BaO in P4/nmm, tetragonal by r²SCAN → net magnetic moment μ 0.0 μ_B/atom